{"formula": "BiSeBr", "sg": "P6_3mc, #186", "case": "under biaxial strain of +1.5% in the (0001) plane", "xc": "LDA", "lowest ω_opt(Γ) (< 0 if imaginary) [1/cm]": 22.82}
{"formula": "HfRh2Ni", "sg": "P4/mmm, #123", "xc": "PBEsol", "lowest ω_opt(Γ) (< 0 if imaginary) [1/cm]": 136.7}
{"formula": "TmBi2S4Br", "sg": "P4/mmm, #123", "xc": "MACE-MPA-0 (machine-learned potential)", "lowest ω_opt(Γ) (< 0 if imaginary) [1/cm]": -40.69}
{"formula": "TaRhPt", "sg": "P6_3/mmc, #194", "case": "cell parameters taken from TaRhCo", "xc": "PET-OMat-S (machine-learned potential)", "lowest ω_opt(Γ) (< 0 if imaginary) [1/cm]": 69.75}
{"formula": "anti-CdI2-type Ti2O", "sg": "P-3m1, #164", "case": "[11-20], [1-100] shear strain component = +4.5%", "xc": "BEEF-vdW", "lowest ω_opt(Γ) (< 0 if imaginary) [1/cm]": 148.5}
{"formula": "Ga4Se3S", "sg": "P6_3mc, #186", "case": "under biaxial strain of -2.4% in the (0001) plane", "xc": "rVV10", "lowest ω_opt(Γ) (< 0 if imaginary) [1/cm]": 12.13}
{"formula": "InNbO4", "sg": "C2/m, #12", "xc": "PBEsol", "lowest ω_opt(Γ) (< 0 if imaginary) [1/cm]": 78.62, "⟨ε∞⟩": 4.552, "static refractive index n(0) averaged over directions": 2.134}
{"formula": "Ca3SeC3", "sg": "Cmmm, #65", "case": "uniaxially strained by +0.5% along [010]", "xc": "PBEsol", "lowest ω_opt(Γ) (< 0 if imaginary) [1/cm]": 47.36}
{"formula": "Li2ZnGeTe4", "sg": "I-4, #82", "xc": "r²SCAN", "lowest ω_opt(Γ) (< 0 if imaginary) [1/cm]": 45.58}
{"formula": "Zn5STe4", "sg": "R3m", "xc": "HSE06", "lowest ω_opt(Γ) (< 0 if imaginary) [1/cm]": 32.01}
{"formula": "PtN2O2", "sg": "R-3m, #166", "xc": "r2SCAN+D3(BJ)", "lowest ω_opt(Γ) (< 0 if imaginary) [1/cm]": 54.97}
{"formula": "Mg4SbPN6", "sg": "Cm", "xc": "PBEsol", "lowest ω_opt(Γ) (< 0 if imaginary) [1/cm]": 175.9, "⟨ε∞⟩": 4.882, "static refractive index n(0) averaged over directions": 2.209}